First-principles data

- Zr2HfPdSi4 (Pm), +3.6% uniaxial strain along [100], other dimensions held: PBEsol mean density of states in a window of roughly ±0.2 eV centred on E_F 0.551 states/eV per atom, strain energy 15.71 meV atom⁻¹, σ (uniaxial, tension positive) 7.946 GPa
- Sn5TeSe4 (C2/m), at a pressure of 3 GPa: PBEsol volume 25.9 Å^3/atom
- Hg3PbTe4 (Pm-3m): PBEsol E_f -0.12 eV/atom
- C5H4Br2OS2 (C2/c), at a pressure of 4 GPa: evGW0@r²SCAN calculated direct gap E_g,dir 3.955 eV
- ZrIrSi (P2_1/m): TM (remark: doubtful: it includes the strain energy of another functional's geometry) E_f -1.17 eV/atom
- LuAlH6 (R-3m), at a pressure of 4 GPa: LDA calculated direct gap E_g,dir 2.498 eV
- ZnGaAsS (R3m), ε_biax = +1.6% in the (0001) plane: r²SCAN volume 21.8 Å^3/atom
- K2AgYb3S6 (C2/m): SevenNet-l3i5 (machine-learned potential) (remark: doubtful: it relaxed to a cell whose proportions differ from the given one's by over 8%) volume 24.6 Å^3/atom
- WTi2S6 (P-31m): SCAN E_f -1.05 eV/atom
- IrCo7 (Fm-3m): r²SCAN mean density of states in a window of roughly ±0.2 eV centred on E_F 0.700 states/eV per atom, near-E_F spin polarization -55.74 %, largest local spin magnetic moment μ_spin 1.968 μB
- C10H6Se2 (P-1), ε_biax = +2% in the (001) plane: HSE06+D3 calculated band gap 3.19 eV
- Sn2TiPtSe8 (P2/m), at 2 GPa: rev-vdW-DF2 volume 22.6 Å^3/atom